With PBEsol on r2SCAN geometries, we obtain for solute Ga atoms in cubic WN [Pm-3m, No. 221] (rich limits from the elemental reference phases or the onset of spontaneous vacancy formation, neglecting secondary compound phases) (remark: not checked against measurements) an equilibrium interstitial diffusion activation energy Q in the W-rich limit, measured from its lowest-energy site of 5.49 eV and an equilibrium interstitial diffusion activation energy Q in the N-rich limit, measured from its lowest-energy site of 5.49 eV.
With r2SCAN+rVV10, we obtain for Cl2 on rutile SnO2(110) with a fluorinated surface of 4.7 terminal and 4.7 bridging F per nm² (undissociated, 0.78 molecules/nm²) (remark: the gap nearly closes, so it's sensitive to the cell and method) a nearest nonbonded approach of adsorbate Cl to surface Sn of 3.90 Å and a largest Δr(Cl–Cl) upon adsorption of 0.009 Å.
Calculations on an O atom (bonded to 4 In at 2.15 to 2.35 Å) in amorphous InGaO_x (In/Ga = 3/1) (pristine, quenched model 5) with LAK on r2SCAN geometries (remark: such values missed their lab check; a learned potential made the glass) yield a ¹⁷O quadrupolar coupling constant C_Q of 1.90 MHz.
With r2SCAN+rVV10, we obtain for a shorted capacitor of tetragonal (P4mm) PbZr0.5Ti0.5O3 (001) between Ag(001) electrodes (16 cation planes thick, ending in (Zr,Ti)O2 below and PbO above, ordered alloy, fcc Ag strained to fit the film, single domain, polarized toward the top interface, planes counted from the interface that the polarization points away from) (remark: not checked against measurements) an out-of-plane polar offset Δz(cation–anion) at cation plane 13 of 0.34 Å, an out-of-plane polar offset Δz(cation–anion) at cation plane 14 of 0.45 Å, an out-of-plane polar offset Δz(cation–anion) at cation plane 15 of 0.34 Å and an out-of-plane polar offset Δz(cation–anion) at cation plane 16 of 0.43 Å.
Calculations on Cr on Ga's site in zinc-blende GaAs [F-43m] (charge -1, spin 2, about Cs symmetry, nucleus: Cr with 4 As at 2.48 to 2.51 Å, part of the defect and with the most spin) with HSE06 (remark: not checked against measurements; rough, as it's sensitive to the k-mesh) yield a ⁵³Cr quadrupole coupling constant of 21.9 MHz and an electric field gradient asymmetry parameter of 0.69.
Calculations on an O atom (bonded to 4 In at 2.12 to 2.27 Å) (the lower in coupling of 2 such) in amorphous mixed oxide of indium, gallium and zinc in the atomic proportions 10:1:1 (pristine, quenched model 7) with LAK on r2SCAN geometries (remark: such values missed their lab check; a learned potential made the glass) yield a ¹⁷O quadrupolar coupling constant C_Q of -2.57 MHz.
Calculations on the O atom (of those within 4 Å) whose 1s level changes most at an O vacancy (charge +2) in amorphous In-Ga oxide (In:Ga = 1:5) with r2SCAN with half a core hole (remark: such values missed their lab check; a learned potential made the glass; some sites aren't minima in HSE06; most sites include a lasting rearrangement of the glass) yield an average O K-edge XAS onset for the 4 atoms with 2 In and 2 Ga nearest neighbors (σ_abs = 0.25 Mb, 1 eV broadening, calibrated against the measured peak of ZnO) of 532.43 eV, an average O K-edge XAS onset for the 6 atoms with 1 In and 2 Ga nearest neighbors (σ_abs = 0.25 Mb, 1 eV broadening, calibrated against the measured peak of ZnO) of 532.22 eV, a centre of gravity of the oxygen K-edge absorption spectrum over 528–548 eV, with 1 eV broadening and calibration to the measured peak of ZnO, averaged across 38 sites of 539.00 eV, a centre of gravity of the oxygen K-edge X-ray absorption from 528 to 548 eV, with 1 eV broadening and the energy scale set by the measured ZnO peak, smallest of 38 site values of 538.23 eV, an O K-edge XANES centroid energy (max. of 38 sites, range 528–548 eV, broadening 1 eV, calibrated to the expt. ZnO peak) of 539.57 eV and a 1-standard-deviation spread in the center of gravity of the O K-edge absorption spectrum over 38 sites of 0.29 eV.
Calculations on La on Zr's site next to Ti on Zr's site in monoclinic ZrO2 [P21/c] (charge -2, spin 1/2, about C1 symmetry, nucleus: O with 3 Zr at 2.14 to 2.25 Å and 1 Ti at 2.17 Å, 2.17 Å from the atom with the most spin) with r2SCAN on HSE06 geometries (remark: in a test radical the isotropic part was over 25% off the all-electron value) yield a ¹⁷O isotropic hyperfine coupling constant of -0.06 MHz and a uniaxial hyperfine constant b of the oxygen-17 nucleus (A∥ = a + 2b) of -2.47 MHz.
With PBEsol on HSE06 geometries, we obtain for Rh_Ga in wurtzite GaN [P6_3mc, No. 186] (defect charge 0, total spin 1, approximate point group C3v) an integrated spin density summed over all Ga sites of 0.13 electrons, an integrated spin density summed over all N sites of 0.75 electrons and an integrated spin density summed over all Rh sites of 1.13 electrons.
Calculations on the gas-phase conversion of MoCl5 to Mo(SiHCl2)Cl4 via silylation by SiH2Cl2 with release of HCl with ωB97X-D3(BJ) (remark: an atom bridges the metal and another atom in the product) yield a length of the new molybdenum–silicon bond in the first reaction product of 2.49 Å, a Mayer bond order between the newly bonded Mo and Si atoms in the first product of 0.87 and a Hirshfeld charge of Mo in the first product of 0.51 e.
With PBEsol on HSE06 geometries, we obtain for the Ge_C–Mg_C center in cubic C [Fd-3m, No. 227] (charge +1, spin 1/2, about Cs symmetry, nucleus: C with 3 C at 1.47 to 1.64 Å, 1 Mg at 1.83 Å and 1 Ge at 2.35 Å, 3.01 Å from the atom with the most spin, mean of 2 alike) an isotropic ¹³C hyperfine coupling constant of 6.07 MHz, an anisotropic ¹³C HFC A_aniso (A∥ = A_iso + 2A_aniso) of 5.27 MHz and an atomic spin population (Voronoi partitioning) of 0.042 electrons.
With PW6B95-D3(BJ)//ωB97X-D3(BJ), we obtain for the gas-phase oxygen transfer NbHCp2 + N2O → NbH(O)Cp2 + N2 (remark: the same calculation in ωB97M-V missed its lab check on activation energies; a far lower saddle may exist) an activation enthalpy at 298 K relative to the separated reactants on the triplet surface of -32.4 kJ/mol.
Calculations on a bilayer of GaSe-type Ga2SSe (S-Ga-Ga-Se from the bottom) in AbbA AccA stacking (site order: bottom to top, uppercase = anion) with LDA (remark: not checked against measurements) yield a relative stacking energy (reference: AbbA BaaB) of 53.16 meV per unit cell, a vdW gap d_vdW (atomic plane to atomic plane) of 3.765 Å and an electrostatic potential difference (vacuum above minus vacuum below) of 448.1 mV.
Calculations on N_i in wurtzite AlN (charge +3, Cs symmetry, local vibrational mode: the only one, mainly a stretch of N-N) with r²SCAN yield a Δω_harm (¹⁴N → ¹⁵N at the defect N) of -33.9 1/cm and a ¹⁴N → ¹⁵N isotope shift of the harmonic frequency for an N atom 1.13 Å from the defect N atom of -37.1 1/cm.
With r2SCAN+rVV10, we obtain for atomic oxygen (one atom) on free-standing pristine ML 1H-WSe2 (remark: a lower site may be missing; a trap on the path costs more to leave; the highest hop lies on one face, not in the crossing) a zero-point-energy correction to the through-sheet barrier measured from the adsorption minimum of -0.02 eV.
Calculations on vacancy-mediated migration of Ag in hexagonal VN [P-6m2, No. 187] (substitutional on the N site, paired with V_N) with optB86b-vdW on r2SCAN geometries (remark: not checked against measurements; the host rearranges differently round the pair and the lone vacancy) yield a solute–vacancy binding energy (positive = attractive) of 0.98 eV.
Calculations on a Ga atom (bonded to 4 O; 2.66 Å from the defect) at an O vacancy with one H 2.0 Å away (charge -1; as H on metal; the missing O was bonded to 2 Ga and 2 Zn; the metals nearest to the vacant site are Ga at 1.5 Å, Zn at 1.6 Å, Ga at 2.0 Å, Zn at 2.7 Å and Zn at 2.8 Å) in amorphous Ga-Zn oxide (Ga:Zn = 2:1) with r²SCAN (remark: such values missed their lab check; a learned potential made the glass; metals trap two of the electrons; the sign means little, as η is near 1) yield a NQCC C_Q for Ga-71 of -11.9 MHz and a quadrupolar asymmetry parameter ηQ of 0.92.
With r2SCAN+rVV10, we obtain for anatase TiO2(101) with 7.8 HCl per nm² adsorbed on the clean surface (simulation cell with a 1.16 nm² cross-section parallel to the surface) (remark: a rebuilt layer, which a real surface needn't reach; from a provisional projection) a mean ICOHP for H-O pairs where the added H binds to 1 O of -9.05 eV and a ⟨ICOBI⟩(H–O), added H, CN_O = 1 of 0.73.
With HSE06 ΔSCF, we obtain for an O atom (bonded to 3 Si at 1.77 to 1.79 Å; 4.8 Å from the defect's centre; 4.2 Å into the amorphous SiO2 from the interface) at an O vacancy (charge +2; 1.3 Å into the amorphous SiO2 from the interface) in a stack of amorphous-SiO2/β-Ga2O3(-201) stack (remark: atoms' shifts narrowly missed their lab check; one small model of the interface; includes a wider rearrangement of the stack; atoms move off their sites; includes this model's interface dipole) a ΔBE of the O 1s level relative to the mean β-Ga2O3 line without the defect of 4.14 eV.
Calculations on aqueous germanium–hydrogen bond oxidation in the Ge(SiH3)(OH)2–H cluster model of SiGe with H2O2 as the oxidant (3 additional explicit water molecules, 1 M etchant, stepwise oxidation) with LC-ωPBE-D3(BJ)/SMD//B3LYP-D4 (remark: this method missed its lab check) yield a free energy of the pre-reaction complex with respect to the isolated reactants at 25 °C of 22.1 kJ/mol, a Gibbs free energy change for forming the intermediate adduct from the separated reactants at 25 °C of 91.3 kJ/mol, a ΔG‡ of TS2 measured from the separated reactants at 25 °C (H–O formation with Ge–H and O–O scission) of 170.2 kJ/mol and a relative Gibbs energy of the post-reaction complex (25 °C, separated reactants as zero) of -362.6 kJ/mol.
Calculations on B in place of one Ti atom 5.1 Å below the Si/Ti-terminated TiSi(210) surface (axes b < c < a, B relaxes off the site) with rev-vdW-DF2 yield a h_B above the clean-surface top atomic plane of -4.24 Å, a distance of B from the ideal lattice position of 1.71 Å, a distance between B and the closest Si atom of 2.07 Å, a distance between B and the closest Ti atom of 2.23 Å, a partial charge on B from Bader analysis of -1.42 e and a maximum host-atom displacement Δr_max of 0.28 Å.
Calculations on the band of the up-and-down vibration of H bonded to three Rh (one mode per cell) at the reacting site before the step C5H5* + H* → CpH (earlier: CpH dissociates at a bond to H) on adsorbate-free Rh(111) (cell covering 1.0 square nanometres) with GGA-PBEsol (remark: not checked against measurements) yield an infrared intensity I⊥ (per cell, field perpendicular to the surface plane) of 0.2 km/mol.
With harmonic transition-state theory on RPBE//rev-vdW-DF2, we obtain for the elementary step SiCl3* → SiCl2* + Cl* on RuSi(110) (CsCl structure, Ru/Si termination) precovered with 14.4 Si nm⁻² (0.97 nm² of surface per periodic cell) (remark: the surface itself rearranges) a 300 °C reverse rate constant per site at unit coverages, log10(k/s⁻¹) of 6.1.
With r²SCAN, we obtain for Cl bound to the Si vacancy in hexagonal Pd2Si [P-62m, No. 189] (lowest in energy of the symmetry-distinct Si sites, Cl–Pd coordination number 9) (remark: rough, from a coarse k-mesh) an Ω_rel of 9.5 Å3.